{"formula": "Hf3ZrSe3Te5", "sg": "P3m1, no. 156", "case": "under 1 GPa pressure", "xc": "r²SCAN+D3(BJ)", "ΔV/V0 [%]": -3.260}
{"formula": "CuPS3", "sg": "P4_2/mnm, no. 136", "case": "under 2 GPa pressure", "xc": "hybrid DFT (HSE06)", "ΔV/V0 [%]": -7.516}
{"formula": "CdPbSeTe", "sg": "P4/nmm, no. 129", "case": "under 1 GPa pressure", "xc": "DFT (r2SCAN)", "ΔV/V0 [%]": -2.171}
{"formula": "NiAs-type vanadium monosulfide", "case": "under 5 GPa pressure", "xc": "DFT (r2SCAN)", "ΔV/V0 [%]": -2.780}
{"formula": "Sc3C2", "sg": "R-3m", "case": "at 5 GPa", "xc": "DFT (r2SCAN)", "ΔV/V0 [%]": -6.066}
{"formula": "CaFe2C2", "sg": "I4/mmm", "case": "at 6 GPa", "xc": "DFT (r2SCAN)", "ΔV/V0 [%]": -4.229}
{"formula": "RuCo3Ag", "sg": "R3m, no. 160", "case": "under 8 GPa pressure", "xc": "DFT (r2SCAN)", "ΔV/V0 [%]": -3.971}
{"formula": "CaMgNiGa2", "sg": "P4/mmm, no. 123", "case": "under 6 GPa pressure", "xc": "DFT (r2SCAN)", "ΔV/V0 [%]": -7.524}
{"formula": "V4Mo3Ru2", "sg": "P-3m1, no. 164", "case": "under 4 GPa pressure", "xc": "DFT (r2SCAN)", "ΔV/V0 [%]": -1.488}
{"formula": "GdZrSb", "sg": "I4/mmm, no. 139", "case": "under 4 GPa pressure", "xc": "DFT-PBEsol", "ΔV/V0 [%]": -4.252}
{"formula": "W2Mo2CrN5", "sg": "P3m1", "case": "at 5 GPa", "xc": "DFT (r2SCAN)", "ΔV/V0 [%]": -1.295}
{"formula": "YPt2Ge2", "sg": "P4/nmm, no. 129", "case": "under 3 GPa pressure", "xc": "DFT-PBEsol", "ΔV/V0 [%]": -2.584}